Within DFT (PBE), Na4Au2SbAs (Amm2) is found to have a longitudinal sound speed in the polycrystalline material of 2.831 km s⁻¹, a transverse elastic wave velocity in the polycrystal of 1.548 km s⁻¹ and a Debye temperature derived from elastic moduli of 176.0 K.
Au at the Ni position in ThNi<sub>2</sub> (Fd-3m) (1 in 16) was studied in DFT (r2SCAN), where its substitution energy equals 0.05 eV.
A neutral vacant Zr site in ordered Zr<sub>0.5</sub>Ti<sub>0.5</sub>GeO<sub>4</sub> (Immm) (48-atom cell) was studied in DFT (PBEsol) (remark: doubtful: the moment doesn't fit the electron count, so bands are partly filled on this k-mesh), where its total spin moment per cell equals 2.889 μ_B and its largest local spin magnetic moment μ<sub>spin</sub> equals 0.467 μ_B.
Within DFT (r2SCAN), BaNCSCl (P2<sub>1</sub>/m) is found to have a separation of the closest pair of atoms of 1.181 Å.
Within PBE+D3(BJ), a free-standing 2D crystal of ZrMoTeO<sub>8</sub> (P3m1) (2 layers) (remark: doubtful) is found to have an ionisation energy of 9.05 eV.
Within DFT (PBE), Sc2AlInN4 (Cmmm) (remark: doubtful) is found to have an electron band mass of 0.30 m_0.
Within DFT (PBE), a neutral vanadium interstitial in Bi<sub>3</sub>V<sub>3</sub>N<sub>8</sub> (Pm) (28-atom cell, from the pure elements) (remark: doubtful) is found to have a ΔE<sub>f</sub> of -2.20 eV.
A neutral interstitial H atom in A15 Nb<sub>3</sub>Pt (32-atom cell) was studied in DFT (r2SCAN), where its DOS within ~0.4 eV of E<sub>F</sub> equals 0.925 states/eV per atom.
O at the B position in Th<sub>3</sub>B<sub>2</sub>C<sub>3</sub> (P2/m) (1 in 8) was studied in MACE-MPA-0 (machine-learned potential), where its substitution energy equals -1.40 eV.
Within optB88-vdW, a free-standing 2D crystal of ordered NiSe<sub>0.5</sub>Te<sub>0.5</sub> (R3m) (4 layers) is found to have a DOS within ~0.2 eV of E<sub>F</sub> of 0.755 states/eV per atom.
Within revTPSS, a free-standing 2D crystal of ordered GaSe<sub>0.75</sub>S<sub>0.25</sub> (Cm) (1 layer) (remark: doubtful) is found to have a CBM depth below vacuum of 3.65 eV.
A free-standing 2D crystal of Hf<sub>3</sub>S<sub>3</sub>Te<sub>2</sub>Se (P31m) (2 layers) was studied in DFT (PBE) (remark: doubtful), where its CBM depth below vacuum equals 4.77 eV.
Within SCAN, Cs at a substitutional site in face-centered cubic Ac (3.7% Cs) (remark: doubtful) is found to have a DOS within ~0.4 eV of E<sub>F</sub> of 1.582 states/eV per atom.
rock-salt BaTe was studied in hybrid DFT (HSE06), where its calculated largest energy gap near the Fermi level equals 2.105 eV and its calculated HOMO-LUMO energy gap ΔE<sub>HL</sub> equals 2.105 eV.
wurtzite GaAs(10-10) surface (P6<sub>3</sub>mc) (6.9 Å film) was studied in DFT (PBE), where its CBM depth below vacuum equals 3.85 eV. As measured, GaAs (F-43m) has an electron affinity of 4.07 eV (300 K).
A neutral vacant Ga site (site 6 of 6) in Ga<sub>6</sub>As<sub>5</sub>Sb (P1) (24-atom cell, from the pure elements) was studied in MACE-MPA-0 (machine-learned potential), where its ΔE<sub>f</sub> equals 1.92 eV.
Within r²SCAN+rVV10, a free-standing 2D crystal of ordered Hf<sub>0.25</sub>Zr<sub>0.5</sub>Ti<sub>0.25</sub>Se<sub>2</sub> (P2/m) (2 layers) is found to have a CBM depth below vacuum of 5.40 eV.
Within DFT (PBEsol), MgGeO<sub>3</sub> (C2/m) is found to have a direction-averaged hole mass m<sub>h</sub> (harmonic mean) of 2.878 m_0, a G<sub>VRH</sub> of 71.06 GPa, a Young's modulus (Voigt–Reuss–Hill average) of 179.8 GPa, a max. Γ phonon freq. (computed cell) of 825.4 1/cm, a Poisson's ratio (Hill) of 0.265 and a longitudinal sound speed in the polycrystalline material of 7.086 km s⁻¹. When MgGeO3 (ilmenite structure, R-3) is measured, the longitudinal speed of sound is 7.97 km/s (polycrystal).
A neutral vacant Zr site in Hf<sub>2</sub>ZrC<sub>2</sub>N (P3m1) (under +2.4% of biaxial strain in the (0001) plane, 24-atom cell, from the pure elements) was studied in PET-MAD-S 1.6 (machine-learned potential), where its ΔE<sub>f</sub> equals 6.30 eV.
RhCo (P-6m2) was studied in DFT (PBEsol) (remark: doubtful: it includes the strain energy of another functional's geometry), where its ΔE<sub>f</sub> equals 0.09 eV/atom.
Within DFT (PBE), B at the C position (site 1 of 5) in ordered Sn<sub>0.2</sub>Si<sub>0.8</sub>C (P3m1) (5% B) is found to have an a-axis length of 3.200 Å, a lattice constant c of 13.24 Å, a mean dopant-site bond length (CN = 4) of 1.973 Å and a volumetric strain based on volume per atom of 1.007 %.
Within DFT (r2SCAN), a free-standing 2D crystal of GeAsSe is found to have a CBM depth below vacuum of 3.69 eV.
Within DFT (PBE), a free-standing 2D crystal of ordered HfSTe<sub>0.5</sub>Se<sub>0.5</sub> (remark: doubtful: it includes the strain energy of another functional's geometry) is found to have an alloy formation energy referenced to the corresponding HfSSe and HfSTe sheets of 0.829 meV atom⁻¹.
ordered GeSe<sub>0.5</sub>S<sub>1.5</sub> (C2) was studied in DFT (PBEsol), where its ΔE<sub>f</sub> equals -0.31 eV/atom.
Within DFT (r2SCAN), pyrite-type PdAs<sub>2</sub>(001) surface (6.0 Å film) (remark: doubtful: the gap is so narrow that the bands may be crossed or inverted) is found to have a calculated minimum vertical band gap of 0.400 eV.
Within DFT (PBE), CaHfIrZn (F-43m) (remark: doubtful: it includes the strain energy of another functional's geometry) is found to have a ΔE<sub>f</sub> of -0.32 eV/atom.
SnPbGeSi (Pmm2) was studied in PET-OMAD-S (machine-learned potential), where its E<sub>mix</sub> (ref. Sn<sub>2</sub>GeSi and Pb<sub>2</sub>GeSi, both Pmm2) equals 11.56 meV atom⁻¹.
Sn<sub>5</sub>Pb<sub>3</sub>S<sub>2</sub>Se<sub>2</sub>Te<sub>4</sub> (P1) was studied in DFT (r2SCAN) (remark: doubtful: the gap is so narrow that the bands may be crossed or inverted), where its calculated energy band gap equals 0.13 eV.
Within DFT (PBEsol), Mg<sub>5</sub>Cd (P-62m) is found to have an atomic volume of 21.6 Å3/atom.
Pt<sub>3</sub>Au<sub>2</sub>Cu (C2/m) was studied in MACE-MPA-0 (machine-learned potential), where its atomic volume equals 15.8 Å3/atom.
Pd at the Pt position in CoPtNiAl<sub>3</sub> (C2/m) (1 in 4) was studied in DFT (PBE), where its DOS within ~0.4 eV of E<sub>F</sub> equals 0.520 states/eV per atom, its DOS spin polarization near E<sub>F</sub> equals -10.52 % and its largest local spin magnetic moment μ<sub>spin</sub> equals 0.583 μ_B.
HfZrV2Te8 (P2/m) was studied in PBE+D3(BJ), where its calculated energy band gap equals 0.00 eV.